Calculated properties

We ran PBE on Rb2CdICl3 (Immm) and found that its calculated bandgap is 2.36 eV. We ran PBE on a (112̄0)-oriented surface of In₅NAs₄ (R3m) (t_film = 6.3 Å) and found that its calculated bandgap is 0.48 eV. We ran HSE06@PBE on a (001)-oriented surface of HfZrO₄ (P4̄2₁m) (t_film = 6.4 Å) and found that its calculated bandgap is 5.89 eV. When LaYCl₆ (P6̄) is calculated with GW (G0W0 from PBEsol), the calculated bandgap is 6.93 eV. When a (112̄0)-oriented surface of PtNiAl₃ (P3m1) (t_film = 8.2 Å) is calculated with r2SCAN, the calculated bandgap is 0.00 eV. We ran PBEsol on FePd₂Co₃Ni₃ (P31m) and found that its calculated bandgap is 0.00 eV. When a (110)-oriented surface of chalcopyrite-type CuPN₂ (t_film = 4.6 Å) is calculated with LDA, the calculated bandgap is 1.55 eV. We ran PBE+D2 on a film with its surfaces parallel to the (001) planes of MgFe₂O₃ (about 13 Å thick, with nickel in place of the outermost iron) (remark: doubtful) and found that its calculated bandgap is 0.00 eV.